First-principles data

SnS2, sheet by DFT (r2SCAN) => ionisation energy 7.12 eV